rhombohedral yttrium orthoaluminate (YAlO3) [R-3c], free holes / HSE06 + spin-orbit coupling / absolute Seebeck coefficient S(T = 900 K) at doping level N = 1e+18 cm⁻³ 809 uV/K / absolute Seebeck coefficient S(T = 900 K) at doping level N = 1e+19 cm⁻³ 611 uV/K / absolute Seebeck coefficient S(T = 900 K) at doping level N = 1e+20 cm⁻³ 416 uV/K / absolute Seebeck coefficient S(T = 900 K) at doping level N = 1e+21 cm⁻³ 235 uV/K
orthorhombic strontium zinc oxide (SrZnO2) [Pna21], free holes / HSE06 + spin-orbit coupling (remark: The holes are so heavy that they may hop rather than move in bands, which the calculation assumes) / absolute Seebeck coefficient S(T = 900 K) at doping level N = 1e+18 cm⁻³ 888 uV/K / absolute Seebeck coefficient S(T = 900 K) at doping level N = 1e+19 cm⁻³ 690 uV/K / absolute Seebeck coefficient S(T = 900 K) at doping level N = 1e+20 cm⁻³ 491 uV/K / absolute Seebeck coefficient S(T = 900 K) at doping level N = 1e+21 cm⁻³ 292 uV/K
SrSi2B2O8 [Pnma], holes / r2SCAN + spin-orbit coupling (remark: The holes are so heavy that they may hop rather than move in bands, which the calculation assumes) / absolute Seebeck coefficient S(T = 900 K) at doping level N = 1e+18 cm⁻³ 876 uV/K / absolute Seebeck coefficient S(T = 900 K) at doping level N = 1e+19 cm⁻³ 677 uV/K / absolute Seebeck coefficient S(T = 900 K) at doping level N = 1e+20 cm⁻³ 479 uV/K / absolute Seebeck coefficient S(T = 900 K) at doping level N = 1e+21 cm⁻³ 278 uV/K
cubic sodium tetraselenophosphate, free holes / r2SCAN + spin-orbit coupling / absolute Seebeck coefficient S(T = 900 K) at doping level N = 1e+18 cm⁻³ 706 uV/K / absolute Seebeck coefficient S(T = 900 K) at doping level N = 1e+19 cm⁻³ 508 uV/K / absolute Seebeck coefficient S(T = 900 K) at doping level N = 1e+20 cm⁻³ 314 uV/K / absolute Seebeck coefficient S(T = 900 K) at doping level N = 1e+21 cm⁻³ 145 uV/K